Computed values

compound, space group, system, theory, remark, result
As4La5P, Immm, "(100) face, slab thickness = 8.6 Å", HSE03+SOC, doubtful, calculated lowest direct band-gap energy E_dir 0.331 eV
CdHgS2, R-3m, -, r2SCAN meta-GGA, -, volume 26.5 Å^3/atom
Ca5Mg4Y, P4/mmm, "neutral Ca-on-Mg antisite defect (site 1 of 2), 40-atom supercell, elemental reference states", SevenNet-l3i5 (machine-learned potential), -, E_f 0.42 eV
CoNi5Pd2, Immm, "(001) face, slab thickness = 15.0 Å", BEEF-vdW, -, total magnetic moment per atom 0.70 μB per atom
AlIn2Se3, P1, -, MACE-MPA-0+D3(BJ) (machine-learned potential), without LO-TO splitting, top zone-centre optical mode 320 cm⁻¹
B3NbSc, Cmcm, "(001) face, slab thickness = 7.8 Å", r2SCAN meta-GGA, -, D(E) averaged from about 0.2 eV below to about 0.2 eV above EF 0.434 states/eV per atom
AgBr6CsRu, P312, -, PET-OMat-S (machine-learned potential), -, volume 39.1 Å^3/atom
PbSe2Sn3Te2, Imm2, -, DFT (PBEsol), -, volume 29.2 Å^3/atom
Mo10Ta4TiW, Cmmm, -, TM, -, formation energy -0.14 eV atom⁻¹
AgGa2Sc2, P4/mbm, "(100) face, slab thickness = 10.1 Å", DFT-LDA, -, work function Φ 3.85 eV
Fe2CoPt, I-4m2, "(100) surface, 5.4 Å film", HISS, doubtful: it includes the strain energy of another functional's geometry, surface energy γ 1.43 J/m^2
AuCu, Pm-3m, "(110) face, slab thickness = 10.8 Å", DFT-LDA, -, work function Φ 5.28 eV
As3STe4Y8, R-3m, "neutral S-on-Te antisite defect (site 1 of 2), 32-atom supercell", r2SCAN meta-GGA, -, D(E) averaged from about 0.4 eV below to about 0.4 eV above EF 0.371 states/eV per atom
In3AlO6, P-6m2, "(11-20) surface, 6.8 Å film", r2SCAN meta-GGA, -, E_vac − E_CBM 4.60 eV
Cs2AgCuBr6, I4/mmm, "(100) surface, 11.1 Å film", SOGGA, -, E_vac − E_CBM 5.69 eV
BaGd2O4, Fd-3m, "neutral interstitial Ba, 28-atom supercell, elemental reference states", DFT (PBEsol), doubtful: a label or description may not fit the structure that was computed, E_f 2.13 eV
CaMg5Se6, C2/m, "(010) face, slab thickness = 17.6 Å", N12, doubtful: it includes the strain energy of another functional's geometry, surface energy γ 0.80 J/m^2
YBr3, R-3, "sheet, 3 layers", DFT-LDA, -, E_vac − E_CBM 3.77 eV
beta-silicon nitride, -, "Nb substitutional on Si, 1/18 substitution", r2SCAN meta-GGA, -, lattice constant a 7.628 Å; c lattice constant 2.944 Å; mean dopant–neighbour distance over the 4 closest atoms 1.974 Å; change in cell volume per atom 2.478 %
MoTaW2, Imm2, "(010) face, slab thickness = 9.0 Å", r2SCAN+SOC, -, work function Φ 4.76 eV
LaAuS2, Pmma, "(001) surface, 11.5 Å film", DFT (PBEsol), -, surface energy γ 0.30 J/m^2
Ge3Te4, C2/m, -, DFT-LDA, -, D(E) averaged from about 0.2 eV below to about 0.2 eV above EF 0.434 states/eV per atom
WNi3, Pm-3n, "Pt substituting for Ni, 4.17% Pt", DFT (PBEsol), -, D(E) averaged from about 0.4 eV below to about 0.4 eV above EF 0.399 states/eV per atom
gallium oxide, R3m, "Sn substitutional on Ga (5-fold site), 1/14 substitution", TM, doubtful: it includes the strain energy of another functional's geometry, substitution energy 2.50 eV